Calculated properties

Compound; Symmetry; Functional; Result
tetragonal Ga2AlBAs4; P-42m, tetragonal; PET-OMAD-S (machine-learned potential); "shear modulus (Hill average) 41.72 GPa; Young's modulus (Hill average) 105.6 GPa; elastic constant C11 117.6 GPa; elastic constant C12 55.94 GPa; elastic constant C13 54.89 GPa; elastic constant C33 110.7 GPa"
orthorhombic Ga4AsSb3; Pmm2, orthorhombic; r2SCAN; volume 27.2 Å³/atom
tetragonal CaPtAl; P4/nmm, tetragonal; PBEsol; formation energy -0.93 eV/atom
monoclinic CaWO4 (calcium tungstate); P2/c, monoclinic; HSE06; calculated smallest direct gap 5.134 eV